Computed values

* MgPt8 (I4/mmm), Cu substituting for Pt (next to 1 Mg and 11 Pt), 1 in 24: PET-OMat-S (machine-learned potential) energy of substitution -0.01 eV
* Nb5Al3 (I4/mcm), (101) surface, 4.5 Å film: PET-OMAD-S (machine-learned potential) surface formation energy 2.08 J/m²
* tetragonal In2MgSe4 (P-42m), neutral point defect In_Mg, cell size N_atoms = 28: HSE06 calculated largest Eg near the Fermi energy 1.868 eV, calculated gap between the highest occupied and lowest unoccupied levels 0.000 eV
* tetragonal CuRh (I41/amd), (110) surface, film thickness 11.7 Å: PBEsol electronic density of states near the Fermi level (within about 0.2 eV) 1.337 states/eV per atom
* monoclinic Bi6Sn3Ce2La (C2/m): PET-OMat-S (machine-learned potential) shear sound speed (polycrystalline) 1.281 km s⁻¹, Debye temperature from elastic constants 139.1 K
* triclinic MoW2S6 (P1): PBEsol+DMFT largest screened d-shell local moment in the paramagnetic phase 0.056 μ_B, largest instantaneous d-electron local moment 1.724 μ_B
* rhombohedral Sb4Te3 (R-3m), point defect S_Te (3-fold site), 1-in-12 replacement: r²SCAN energy of substitution -0.04 eV
* SnSi3C (C2/m), neutral Si vacancy (next to 1 C), 30-atom cell, from the pure elements: HSE06 (remark: doubtful: it includes the strain energy of another functional's geometry) ΔEf -1.48 eV
* monoclinic La8P4S3 (C2/m): PBEsol formation energy -1.76 eV per atom
* K4PdP2S8 (P-1), N substituting for S (site 4 of 4), 1 in 16: PBEsol total magnetic moment per cell 1 μ_B, maximum local spin moment 0.371 μ_B
* cubic GaZnRhIr (F-43m): rev-vdW-DF2 (remark: doubtful: it includes the strain energy of another functional's geometry) formation energy -0.41 eV per atom
* cubic Cu3AsS4 (P-43m), point defect Ir_Cu, 1-in-12 replacement: optB88-vdW (remark: doubtful: it includes the strain energy of another functional's geometry) energy of substitution 1.14 eV